According to r2SCAN+rVV10, PbSr3Se4 in P4/nmm has an enthalpy of formation of -2.0 eV per atom.